Calculated properties

* BaSrMgAs2 (Cmc21): r2SCAN+rVV10 and r2SCAN (remark: signs depend on the cell's orientation) piezoelectric strain coefficient (d15) 1.7 pC/N, piezoelectric strain coefficient (d24) 12.1 pC/N, piezoelectric strain coefficient (d31) 0.5 pC/N, piezoelectric strain coefficient (d32) 13.6 pC/N, piezoelectric strain coefficient (d33) -19.7 pC/N
* BiNi2InO6 (R3): r2SCAN+U and HSE06 (remark: signs depend on the cell's orientation) piezoelectric strain coefficient (d11) -0.9 pC/N, piezoelectric strain coefficient (d14) -0.1 pC/N, piezoelectric strain coefficient (d15) -2.6 pC/N, piezoelectric strain coefficient (d22) -1.3 pC/N, piezoelectric strain coefficient (d31) -0.9 pC/N, piezoelectric strain coefficient (d33) 5.4 pC/N
* La3ZnAlS7 (P63): r²SCAN (remark: signs depend on the cell's orientation) piezoelectric strain coefficient (d14) -0.1 pC/N, piezoelectric strain coefficient (d15) 4.3 pC/N, piezoelectric strain coefficient (d31) 15.0 pC/N, piezoelectric strain coefficient (d33) -41.3 pC/N
* SrLaZnRuO6 (Pc): r2SCAN and HSE06 (remark: signs depend on the cell's orientation) piezoelectric strain coefficient (d11) -1.0 pC/N, piezoelectric strain coefficient (d12) 0.2 pC/N, piezoelectric strain coefficient (d13) 0.2 pC/N, piezoelectric strain coefficient (d15) -2.1 pC/N, piezoelectric strain coefficient (d24) 1.4 pC/N, piezoelectric strain coefficient (d26) -2.7 pC/N
* VP2S6 (P1): r2SCAN+rVV10 and HSE06 (remark: signs depend on the cell's orientation) piezoelectric strain coefficient (d31) 0.0 pC/N, piezoelectric strain coefficient (d32) -0.2 pC/N, piezoelectric strain coefficient (d33) 0.9 pC/N, piezoelectric strain coefficient (d34) 0.9 pC/N, piezoelectric strain coefficient (d35) 1.0 pC/N, piezoelectric strain coefficient (d36) -2.6 pC/N
* MgZn7O8 (Cm): r²SCAN (remark: signs depend on the cell's orientation) piezoelectric strain coefficient (d11) 12.6 pC/N, piezoelectric strain coefficient (d12) -6.2 pC/N, piezoelectric strain coefficient (d13) -6.0 pC/N, piezoelectric strain coefficient (d15) 0.0 pC/N, piezoelectric strain coefficient (d24) -0.3 pC/N, piezoelectric strain coefficient (d26) -12.3 pC/N
* ordered W0.5Mo0.5Te1.5Se0.5 (P-6m2): r2SCAN+rVV10 and r2SCAN (remark: signs depend on the cell's orientation) piezoelectric strain coefficient (d22) 1.0 pC/N
* TaMnCoAl (F-43m): r²SCAN (remark: signs depend on the cell's orientation) piezoelectric strain coefficient (d14) -4.0 pC/N
* SrLaGaO4 (I4mm): r²SCAN (remark: signs depend on the cell's orientation) piezoelectric strain coefficient (d15) 5.7 pC/N, piezoelectric strain coefficient (d31) 5.3 pC/N, piezoelectric strain coefficient (d33) -11.5 pC/N
* FeSi4As4 (P1): r²SCAN (remark: signs depend on the cell's orientation) piezoelectric strain coefficient (d21) -0.5 pC/N, piezoelectric strain coefficient (d22) 0.5 pC/N, piezoelectric strain coefficient (d23) 0.4 pC/N, piezoelectric strain coefficient (d24) -0.1 pC/N, piezoelectric strain coefficient (d25) 0.5 pC/N, piezoelectric strain coefficient (d26) 0.6 pC/N
* SrMnSeO6 (P312): r2SCAN+U and HSE06 (remark: signs depend on the cell's orientation) piezoelectric strain coefficient (d14) -0.8 pC/N, piezoelectric strain coefficient (d22) -1.3 pC/N
* RhSi2O(PO4)3 (P321): r²SCAN (remark: signs depend on the cell's orientation) piezoelectric strain coefficient (d11) 0.3 pC/N, piezoelectric strain coefficient (d14) 0.5 pC/N
* CuSi2P3 (Cc): r²SCAN (remark: signs depend on the cell's orientation) piezoelectric strain coefficient (d11) 0.4 pC/N, piezoelectric strain coefficient (d12) -0.7 pC/N, piezoelectric strain coefficient (d13) 0.1 pC/N, piezoelectric strain coefficient (d15) 1.9 pC/N, piezoelectric strain coefficient (d24) 1.2 pC/N, piezoelectric strain coefficient (d26) -1.3 pC/N
* Cu2GaBSe4 (I-4): r²SCAN (remark: signs depend on the cell's orientation) piezoelectric strain coefficient (d14) -0.5 pC/N, piezoelectric strain coefficient (d15) 0.2 pC/N, piezoelectric strain coefficient (d31) -0.8 pC/N, piezoelectric strain coefficient (d36) 1.9 pC/N
* SrMg3SnN4 (Cm): r²SCAN (remark: signs depend on the cell's orientation) piezoelectric strain coefficient (d11) 13.0 pC/N, piezoelectric strain coefficient (d12) -0.3 pC/N, piezoelectric strain coefficient (d13) -8.5 pC/N, piezoelectric strain coefficient (d15) -9.0 pC/N, piezoelectric strain coefficient (d24) 1.9 pC/N, piezoelectric strain coefficient (d26) 15.2 pC/N
* ScSnNbO6 (P42nm): r²SCAN (remark: signs depend on the cell's orientation) piezoelectric strain coefficient (d15) 4.3 pC/N, piezoelectric strain coefficient (d31) 1.7 pC/N, piezoelectric strain coefficient (d33) -0.8 pC/N
* CuMg2Co3O8 (R3m): r2SCAN+U and HSE06 (remark: signs depend on the cell's orientation) piezoelectric strain coefficient (d15) -1.5 pC/N, piezoelectric strain coefficient (d22) -0.6 pC/N, piezoelectric strain coefficient (d31) -0.4 pC/N, piezoelectric strain coefficient (d33) 1.8 pC/N
* γ-eucryptite (LiAlSiO4): r²SCAN (remark: signs depend on the cell's orientation) piezoelectric strain coefficient (d11) -1.5 pC/N, piezoelectric strain coefficient (d12) 0.6 pC/N, piezoelectric strain coefficient (d13) 0.6 pC/N, piezoelectric strain coefficient (d15) -1.6 pC/N, piezoelectric strain coefficient (d24) -1.5 pC/N, piezoelectric strain coefficient (d26) 3.7 pC/N
* Ag3Sn2Ge3P6 (I-43m): r²SCAN (remark: signs depend on the cell's orientation) piezoelectric strain coefficient (d14) -0.1 pC/N
* CdGeN2 (Pna21): r²SCAN (remark: signs depend on the cell's orientation) piezoelectric strain coefficient (d15) -7.1 pC/N, piezoelectric strain coefficient (d24) -5.0 pC/N, piezoelectric strain coefficient (d31) -1.9 pC/N, piezoelectric strain coefficient (d32) -3.1 pC/N, piezoelectric strain coefficient (d33) 4.5 pC/N
* AgMg2InSe4 (Cm): r2SCAN+rVV10 and r2SCAN (remark: signs depend on the cell's orientation) piezoelectric strain coefficient (d11) 4.2 pC/N, piezoelectric strain coefficient (d12) -3.8 pC/N, piezoelectric strain coefficient (d13) 0.8 pC/N, piezoelectric strain coefficient (d15) 18.0 pC/N, piezoelectric strain coefficient (d24) -4.9 pC/N, piezoelectric strain coefficient (d26) -8.3 pC/N
* ZnIn2SnP4 (I-42m): r²SCAN (remark: signs depend on the cell's orientation) piezoelectric strain coefficient (d14) -0.2 pC/N, piezoelectric strain coefficient (d36) -0.3 pC/N
* HgBeTe2 (Pmc21): r2SCAN+rVV10 and r2SCAN (remark: signs depend on the cell's orientation) piezoelectric strain coefficient (d15) -3.3 pC/N, piezoelectric strain coefficient (d24) -4.5 pC/N, piezoelectric strain coefficient (d31) -0.6 pC/N, piezoelectric strain coefficient (d32) -0.8 pC/N, piezoelectric strain coefficient (d33) 0.3 pC/N
* IrSbTe (P213): r²SCAN (remark: signs depend on the cell's orientation) piezoelectric strain coefficient (d14) 1.8 pC/N